Simulation summary

Formula & Symmetry & System & Method & Exfoliation energy (E_exf) [meV/Å^2] & Cu s contribution to the monolayer valence band maximum [%] & Cu d-orbital contribution to the VBM of an isolated layer [%] & I s contribution to the monolayer valence band maximum [%] & Monolayer VBM I(p) fraction [%] & Pb s contribution to the monolayer valence band maximum [%] \\
\hline
PbCuI3 & P3m1 & orbitals: Cu I Pb & r²SCAN+rVV10 & 15.3 & 0.0 & 56 & 0.0 & 42 & 0.0 \\